We ran PBE0 on KInCl3 (R3) and found that its bulk modulus is 16 GPa. When rhombohedral FePtPdNi (R3m) is calculated with PET-OMat-S (machine-learned potential), the lowest optical phonon at the zone centre (negative if imaginary) is 58.41 cm⁻¹. We ran PBEsol on Ba2SrTi2O7 (Cmmm) and found that its energy of mixing from Sr3Ti2O7 and Ba3Ti2O7 in the I4/mmm structure is 7.619 meV/atom. When Y3C2 (P-3m1) is calculated with SG4 (remark: doubtful: it includes the strain energy of another functional's geometry), the energy of formation is -0.29 eV per atom. We ran r2SCAN+SOC on a tetragonal AuAlS2(101) slab (P42/m) (8.3 Å film) (remark: doubtful: it includes the strain energy of another functional's geometry) and found that its surface energy is 0.39 J/m². We ran N12 on an orthorhombic CaMgNi2In4(010) slab (Amm2) (6.3 Å film) (remark: doubtful: it includes the strain energy of another functional's geometry) and found that its surface energy is 1.06 J/m². We ran vdW-DF2 on monoclinic Ag2PbBr4 (C2/m) and found that its mean electron mass is 0.43 electron masses. When the (110) surface of Ca5AuZn4 (P4/mmm) (7.6 Å film) is calculated with HSE06, the work function is 3.00 eV. We ran PBEsol on the neutral magnesium vacancy (8-fold site) in trigonal Mg6IrBi2 (P31m) (27-atom cell, from the pure elements) and found that its defect formation energy is 1.33 eV. We ran LDA on Cd substituting for Pd in PtPd6Ag (Fm-3m) (1 in 24) and found that its density of states within about 0.4 eV of the Fermi level is 1.304 states/eV per atom. When Hf4Mn3Ir (Pmmm) is calculated with HISS (remark: doubtful: the cells may be in different spin or electronic states, so their differences needn't come from the stated change), the net moment is 0.13 μB per atom. We ran HISS on manganese on the cobalt site (site 3 of 5) in monoclinic RuCo5Ni4 (Pm) (20% Mn) and found that its density of states within about 0.4 eV of the Fermi level is 0.251 states/eV per atom, its spin polarisation near the Fermi level is -20.42 %, its net spin moment of the cell is 16.73 μB and its largest spin moment on one atom is 4.018 μB. We ran BEEF-vdW on the neutral indium vacancy (site 1 of 4) in monoclinic In2AlAsSb2 (Pm) (24-atom cell, from the pure elements) (remark: doubtful: it includes the strain energy of another functional's geometry) and found that its defect formation energy is 1.16 eV. When tetragonal Hf4ZnGa (P4/mcc) is calculated with r2SCAN, the density of states within about 0.4 eV of the Fermi level is 0.986 states/eV per atom. We ran r2SCAN on a monoclinic PtSeTe(010) slab (P21/m) (5.9 Å film) and found that its work function is 5.22 eV. When a L12 TiAl3(111) slab (4.6 Å film) is calculated with MS-PBEl, the density of states within about 0.2 eV of the Fermi level is 0.556 states/eV per atom. We ran HSE06 on a rhombohedral KBiTe2(11-20) slab (R-3m) (4.5 Å film) and found that its mean distance to the nearest neighbour is 3.018 Å, its distance between the film's outermost nuclei is 2.342 Å and its shortest distance between two atoms is 2.855 Å. We ran r2SCAN on rhombohedral Cu4Rh2Al9 (R3) and found that its density is 5.233 g/cm³, its mean distance to the nearest neighbour is 2.470 Å, its lattice constant a is 7.187 Å, its lattice constant c is 14.96 Å, its mean distance from Cu to its 11 nearest neighbours is 2.624 Å and its mean distance from Rh to its 11 nearest neighbours is 2.605 Å. We ran PBEsol on triclinic In4HfSn2O12 (P1) and found that its mean electron mass is 0.22 electron masses. When CuAgB2F10 (P4) is calculated with v2-sregTM, the net moment is 0.07 μB per atom. We ran r2SCAN+SOC on rhombohedral BaIrRh2In4 (R-3m) and found that its density of states within about 0.2 eV of the Fermi level is 0.516 states/eV per atom. We ran PET-OMAD-S (machine-learned potential) on Ca substituting for Y in Y2IrNi (Fm-3m) (1 in 16) and found that its substitution energy is 0.85 eV. We ran r2SCAN+D3(BJ) on rhombohedral Bi3Te4 (R-3m) (remark: doubtful) and found that its density of states within about 0.2 eV of the Fermi level is 0.455 states/eV per atom. We ran rVV10 on MoOCl3 (C2) (remark: doubtful: the result may have an error that comes from the set-up or the analysis) and found that its largest spin moment on one atom is 0.457 μB. When Pt substituting for Ni in NiP2 (Pnnm) (1 in 8) is calculated with PBEsol, the substitution energy is -0.48 eV. When a (010) film of SrYAuSe3 (about 8 Å thick (on the ordered crystal's own axes)) is calculated with HSE06, the electron affinity is 3.42 eV. We ran r2SCAN on orthorhombic SrYAgSTe2 (Cmcm) and found that its mean electron mass is 0.51 electron masses. We ran PBEsol on the (100) surface of In2Al3P5 (C2) (8.9 Å film) and found that its surface energy is 1.08 J/m². We ran LDA on trigonal SnPtSe4 (P-3m1) and found that its density of states within about 0.4 eV of the Fermi level is 0.224 states/eV per atom. We ran r2SCAN on In3Al2GaAs3Sb3 (P31m) and found that its energy of formation is -0.33 eV per atom. We ran r2SCAN on a monoclinic YScO4(010) slab (Cm) (5.3 Å film) and found that its electron affinity is 1.29 eV. We ran MS0 on a tetragonal LaZn3Al(100) slab (I4mm) (8.6 Å film) and found that its work function is 3.54 eV.